We ran r2SCAN+rVV10 on the added Hf atom (originally bonded to 6 F) carrying 3 I (the surface has 3 F fewer) on HfF4(100) with an extra HfF4 formula unit (1.52 nm² surface cell) and found that its Bader charge of the Hf atom is 2.44 e, its total net charge on the ligands (Bader) is -1.46 e, its displacement of the Hf atom away from the surface is 0.30 Å, its smallest bond length linking the hafnium atom to the surface is 2.05 Å and its residual coordination number of the Hf atom to the surface is 3.
When a top Hf atom (originally bonded to 6 F; already out on the surface, 6.3 Å from its lattice site) carrying 2 CF3COO (the surface has 2 F fewer) on fluorinated (-111)-oriented slab of monoclinic HfO2 with 18.3 × 10¹⁴ fluorine atoms per cm² (surface: rebuilt, cell area: 1.31 nm²) is calculated with r2SCAN+rVV10 (remark: the surface has many rebuilt forms, and lower ones may exist; the surface is metastable, as it has a lower form), the Bader charge of the Hf atom is 2.87 e, the total net charge on the ligands (Bader) is -1.42 e, the displacement of the Hf atom away from the surface is -0.46 Å, the smallest bond length linking the hafnium atom to the surface is 2.08 Å and the residual coordination number of the Hf atom to the surface is 2.